First-principles data

crystal & space group & case & functional & ⟨dNN⟩ (Sr site, 6-fold coordination) [Å] \\
\hline
SrPtAs2O8 & C2/m & on the lattice of BaPtAs2O8 & DFT-r2SCAN & 2.718 \\
SrLi2I4 & #12 & - & DFT-HSE06 & 3.295 \\
Sr2Nb2O7 (strontium pyroniobate) & #12 & - & DFT-PBEsol & 2.473 \\
Sr2P2O7 (distrontium diphosphate) & #12 & - & DFT-HSE06 & 2.514 \\